Simulation summary

Formula; Space group; Method; Result; lab value
K2MnTiS4; Fddd, no. 70; r2SCAN+rVV10 shifted to the HSE06 gap; "real part of the refractive index for E ∥ a at 589 nm 2.39; refractive index at 589 nm for light polarized along b 2.17; refractive index n in the crystallographic c direction at λ = 589 nm 2.15"; -
K2Ca(SeO3)2; R-3m, no. 166; r2SCAN shifted to the HSE06 gap; "refractive index for 589 nm light polarised normal to the c axis 1.80; refractive index n in the crystallographic c direction at λ = 589 nm 1.64"; -
K5AuP2; P63/mmc, no. 194; r2SCAN+rVV10 shifted to the HSE06 gap; "refractive index for 589 nm light polarised normal to the c axis 2.51; refractive index n in the crystallographic c direction at λ = 589 nm 4.11"; -
Cu3(PO4)2; P-3m1, no. 164; r2SCAN shifted to the HSE06 gap; "refractive index for 589 nm light polarised normal to the c axis 1.75; refractive index n in the crystallographic c direction at λ = 589 nm 1.84"; -
C3H7ClN8; P-1, no. 2; r2SCAN+rVV10 shifted to the HSE06 gap; "n (λ = 589 nm, E at 25° to b) 1.54; refractive index at 589 nm in a direction 30° from the a axis 1.85; index of refraction at 589 nm for light polarized 26° from the c-axis 1.94"; -
BeInAlSe4; I-4, no. 82; r2SCAN shifted to the HSE06 gap; "refractive index for 589 nm light polarised normal to the c axis 2.65; refractive index n in the crystallographic c direction at λ = 589 nm 2.59"; -
C12H10CdCl2N6S2; P2/c, no. 13; r2SCAN+rVV10 shifted to the HSE06 gap; "refractive index n in the crystallographic c direction at λ = 589 nm 1.15; refractive index at 589 nm for light polarized along b 1.60; refractive index at 589 nm normal to the bc plane 2.17"; -
C13H13ClN2O; P-1, no. 2; r2SCAN+rVV10 shifted to the HSE06 gap; "n (λ = 589 nm, E at 43° to b) 1.56; index of refraction at 589 nm for light polarized 40° from the c-axis 2.22; refractive index at 589 nm in a direction 37° from the a axis 2.28"; -
RbKOsF6; P312, no. 149; r2SCAN shifted to the HSE06 gap; "refractive index for 589 nm light polarised normal to the c axis 1.46; refractive index n in the crystallographic c direction at λ = 589 nm 1.44"; -
Mn2O3; C2/c; r2SCAN+U shifted to the HSE06 gap; "refractive index at 589 nm for light polarized along b 2.41; refractive index at 589 nm in a direction 60° from the a axis 2.61; index of refraction at 589 nm for light polarized 29° from the c-axis 2.83"; Mn2O3 (Ia-3): refractive index = 2.33 (at 589 nm, only one index listed)
VO(HPO4)·2H2O; P21/c, no. 14; r2SCAN+U+rVV10 shifted to the HSE06 gap; "refractive index at 589 nm in a direction 24° from the a axis 1.63; index of refraction at 589 nm for light polarized 29° from the c-axis 1.69; refractive index at 589 nm for light polarized along b 1.87"; -
BaCuAs; P-6m2, no. 187; r2SCAN+rVV10 shifted to the HSE06 gap; "refractive index for 589 nm light polarised normal to the c axis 5.53; refractive index n in the crystallographic c direction at λ = 589 nm 4.39"; -
EuBr2·H2O; Pnma, no. 62; r2SCAN shifted to the HSE06 gap; "real part of the refractive index for E ∥ a at 589 nm 1.81; refractive index at 589 nm for light polarized along b 1.84; refractive index n in the crystallographic c direction at λ = 589 nm 1.83"; -
SrSO4; I41/a; r2SCAN shifted to the HSE06 gap; "refractive index for 589 nm light polarised normal to the c axis 1.67; refractive index n in the crystallographic c direction at λ = 589 nm 1.66"; "SrSO4 (celestine): refractive index = 1.624 (at 589 nm, orthorhombic); SrSO4 (celestine, Pnma): refractive index = 1.622"
AlHTe; P1; r2SCAN+rVV10 shifted to the HSE06 gap; "refractive index n in the crystallographic c direction at λ = 589 nm 2.41; refractive index at 589 nm in a direction 4° from the a axis 2.72; RI (λ = 589 nm, close to the ac-plane normal) 2.72"; -
Au3Sb2F18; P21/c, no. 14; r2SCAN+rVV10 shifted to the HSE06 gap; "refractive index at 589 nm nearly normal to the bc plane 1.61; refractive index at 589 nm for light polarized along b 1.81; index of refraction at 589 nm for light polarized 8° from the c-axis 1.85"; -
Ca6P2NBr3; C2/m, no. 12; r2SCAN+rVV10 shifted to the HSE06 gap; "refractive index at 589 nm normal to the ab plane 2.36; refractive index at 589 nm for light polarized along b 2.44; real part of the refractive index for E ∥ a at 589 nm 2.44"; -
KLiCu2Se2; P-3m1, no. 164; r2SCAN shifted to the HSE06 gap; "refractive index for 589 nm light polarised normal to the c axis 3.06; refractive index n in the crystallographic c direction at λ = 589 nm 2.45"; -
Li6BiSb; R-3m, no. 166; r2SCAN shifted to the HSE06 gap+SOC; "refractive index for 589 nm light polarised normal to the c axis 3.87; refractive index n in the crystallographic c direction at λ = 589 nm 3.83"; -
SrYAgTe2Se; Cmcm, no. 63; r2SCAN+rVV10 shifted to the HSE06 gap; "real part of the refractive index for E ∥ a at 589 nm 3.31; refractive index at 589 nm for light polarized along b 3.29; refractive index n in the crystallographic c direction at λ = 589 nm 3.03"; -
Zn3MnSe4; I-42m, no. 121; r2SCAN shifted to the HSE06 gap; "refractive index for 589 nm light polarised normal to the c axis 2.60; refractive index n in the crystallographic c direction at λ = 589 nm 2.61"; -
Tl2HCl3; P-1, no. 2; r2SCAN+rVV10 shifted to the HSE06 gap; "refractive index at 589 nm in a direction 57° from the a axis 1.97; n (λ = 589 nm, E at 47° to b) 1.98; n (λ = 589 nm, E at 43° to b) 2.08"; -
C12H12DyNaO12; C2221, no. 20; r2SCAN+rVV10 shifted to the HSE06 gap; "real part of the refractive index for E ∥ a at 589 nm 1.73; refractive index at 589 nm for light polarized along b 1.82; refractive index n in the crystallographic c direction at λ = 589 nm 1.58"; -
hexagonal Y(OH)3; -; r2SCAN shifted to the HSE06 gap; "refractive index for 589 nm light polarised normal to the c axis 1.74; refractive index n in the crystallographic c direction at λ = 589 nm 1.76"; -